DFT results

rev-vdW-DF2 run on solid Cr(tmeda)(BH4)2, molecular crystal, space group C2/c, Z = 2 in the primitive cell finished: average chromium–nitrogen bond length = 2.142 Å, average chromium–boron bond length = 2.384 Å, smallest intermolecular B–H separation = 2.69 Å, shortest intermolecular hydrogen–hydrogen contact distance = 2.11 Å, smallest intermolecular C–H separation = 2.95 Å, smallest intermolecular Cr–B separation = 4.28 Å